Computed values

RuSi (Pm3̄m), strained along the (111) plane normal, no lateral cell relaxation
functional: r2SCAN meta-GGA
remark: past the first instability in r2SCAN
strain energy at 45% tensile strain: 982.3 meV/atom
strain energy at 48% tensile strain: 1060.1 meV/atom
strain energy at 51% tensile strain: 1138.0 meV/atom
strain energy at 54% tensile strain: 1216.0 meV/atom
strain energy at 57% tensile strain: 1294.1 meV/atom
strain energy at 60% tensile strain: 1372.1 meV/atom

clean (111) surface of germanium in its 2×2 adatom reconstruction, reaction H2O(g) → OH* + H* (dissociative adsorption; OH goes to the Ge adatom and H to the Ge rest atom) at an adatom and the nearest rest atom (bare Ge and bare Ge), periodic surface cell, 1.66 nm²
functional: r²SCAN+rVV10
zero-point vibrational contribution to the activation energy out of the adsorbed precursor state: -0.13 eV
zero-point correction to E_TS, with the separated reactants as the zero of energy: -0.07 eV
ZPE(adsorbed state before reaction) − ZPE(separated reactants): 0.05 eV
zero-point vibrational contribution to the energy of reaction, with the separated reactants as the zero of energy and the product as the final state: -0.02 eV

isolated HfO₂(010) slab of 6 cation layers cleaved from the bulk polar orthorhombic Pmn21 phase, indices for (a, b, c) = (3.4, 5.1, 3.8) Å, 2 H₂O(ads) per 26 Å² on each side
functional: one-shot HSE06 on r²SCAN+rVV10 orbitals and geometries
remark: not checked against measurements
energy above the monoclinic bulk (space group P21/c), with H₂O referenced to the free molecule at 0 K: 175.0 meV per cation
parent bulk phase energy with the monoclinic (P21/c) bulk set to zero: 136.2 meV per cation

fourth intermediate in the aqueous cleavage of the Si-P bond of SiF3-PH2 (a cluster model of phosphorus-doped silicon) by water, 3 further explicit waters, in pure water, associative path; at this point: adduct
functional: B3LYP-D4/C-PCM
d(Si–P) for the bond to the leaving group: 2.621 Å

InAl₃P₄ (P4̄3m), F on the P site, chemically ordered alloy
functional: r²SCAN with HSE06 band edges
remark: a further charge may be stable
maximum stable charge state, q_max: 2 e
lowest stable defect charge state: 0.00 e

wurtzite GaN, In-Mn pair (In_Ga–Mn_Ga), charge 0, spin 2, about Cs symmetry, nucleus: Mn with 4 N at 1.92 to 2.03 Å, part of the defect and with the most spin
functional: DD-PBE0 on HSE06 geometries
remark: not checked against measurements
e²Qq/h (⁵⁵Mn): 52.0 MHz

wurtzite AlN with Ca on 2.08% of the cation sites and O on 2.08% of the anion sites, zero stress, one Al₄₇CaN₄₇O SQS supercell, best unconstrained minimum-energy path found for switching 48 f.u.
functional: DFT-LDA
remark: not checked against measurements
ferroelectric switching barrier: 87.1 meV per formula unit

zinc blende GaAs, N-vacancy pair (N_As–v_As), overall spin moment 0 μB when the defect charge is +1, 1 μB when it is 0
functional: HSE06 hybrid DFT
remark: one charge is never the lowest (negative U); such barriers missed their lab check, and real ones can be far lower
Marcus electron-capture barrier, q = +1: 0.00 eV
classical hole-capture energy barrier from the crossing of the configuration-coordinate curves, initial charge 0: 0.10 eV
Marcus activation energy for hole capture by the defect in charge state 0: 0.05 eV